Computed values

gaseous AlCl(NHMe)⁻, anion of: chloro(methylamido)aluminium | ωB97M-V//ωB97X-D3(BJ) | 2S+1 (ground state): 1
gaseous Ni(OH)(Me-amd)⁻, anion of: (N,N'-dimethylacetamidinato)(hydroxo)nickel | ωB97M-V//ωB97X-D3(BJ) | 2S+1 (ground state): 2
gaseous NbF2⁺, cation of: niobium difluoride | ωB97M-V//ωB97X-D3(BJ) | 2S+1 (ground state): 3
gaseous WCpH2⁺, cation of: (cyclopentadienyl)dihydridotungsten | ωB97M-V//ωB97X-D3(BJ) | 2S+1 (ground state): 3
gaseous Ni(tmeda)Cl2, tmeda: tetramethylethylenediamine | ωB97M-V//PBE0-D3(BJ) | 2S+1 of the ground state: 3
gaseous TaBr2⁺, cation of: tantalum dibromide | ωB97M-V//ωB97X-D3(BJ) | 2S+1 (ground state): 3
gaseous GaMe2(NH3)⁻, in loosely held pieces, anion of: amminedimethylgallium | ωB97M-V//ωB97X-D3(BJ) | 2S+1 (ground state): 1
gaseous Ir(CH3C(O)CHC(CH2)O)(cod), cod: 1,5-cyclooctadiene | ωB97M-V//ωB97X-D3(BJ) | multiplicity of the electronic ground state: 2
gaseous Mo(NH2)4 | ωB97M-V//PBE0-D3(BJ) | ground-state 2S+1: 1
gaseous HfMe(NMe2)⁻, anion of: (dimethylamido)(methyl)hafnium | ωB97M-V//ωB97X-D3(BJ) (remark: more diffuse functions might bind the anion more) | 2S+1 (ground state): 2
gaseous Bi(SiH3)2⁺, cation of: bis(silyl)bismuth | ωB97M-V//ωB97X-D3(BJ) | 2S+1 (ground state): 1
gaseous [FeI2]2 | ωB97M-V//PBE0-D3(BJ) (remark: spin-contaminated; a ground state's spin is unsure) | ground-state 2S+1: 1